Simulation summary

PBEsol run on α-PbO2-type TiO2 with 1 La for Ti and 1 V for Ti in 16 formula units, lowest arrangement found, stress-free (remark: the same calculation in r2SCAN+rVV10 missed its lab check; the rutile cell is partly reconstructed; the rutile cell can't hold a distortion that may lower it; the α-PbO2-type cell is partly reconstructed; these methods wrongly put other TiO2 phases below rutile; the α-PbO2-type cell's phonons weren't tested) finished: energy difference ΔE relative to the rutile structure = -41.9 meV per formula unit
LDA run on anatase polymorph of TiO2 with 3 Ta and 1 Li incorporated substitutionally at Ti sites for every 16 formula units, minimum-energy configuration among those examined, at zero applied stress (remark: the same calculation in r2SCAN+rVV10 missed its lab check; the rutile cell can't hold a distortion that may lower it; these methods wrongly put other TiO2 phases below rutile) finished: energy difference ΔE relative to the rutile structure = -4.3 meV per formula unit
LDA run on anatase TiO2 with 1 Sc for Ti and 1 interstitial Li in 16 formula units, lowest arrangement found, stress-free (remark: the same calculation in r2SCAN+rVV10 missed its lab check; the rutile cell can't hold a distortion that may lower it; these methods wrongly put other TiO2 phases below rutile) finished: energy difference ΔE relative to the rutile structure = -51.4 meV per formula unit
LDA run on defective anatase TiO2 (16 f.u. cell, 4 Ti → P, 1 Ti vacancy), minimum-energy configuration among those examined, at zero applied stress (remark: the same calculation in r2SCAN+rVV10 missed its lab check; the rutile cell can't hold a distortion that may lower it; these methods wrongly put other TiO2 phases below rutile) finished: energy difference ΔE relative to the rutile structure = 20.1 meV per formula unit